First-principles data

compound, case, functional, remark, transition level above valence band of 4H-SiC (+1/0) [eV], transition level above valence band of 4H-SiC (0/-1) [eV]
Si vacancy near the SiO2/4H-SiC(0001) and (000-1) interfaces, "SiC side of interface 2 between C-face 4H-SiC(000-1) and SiO2, depth 1.3 Å, site with bonds to 4 C", TASK, one site in one model; a metastable level in HSE06; the defect moves or rebonds away from this site; the same calculation in HSE06 missed its lab check, 2.38, 2.26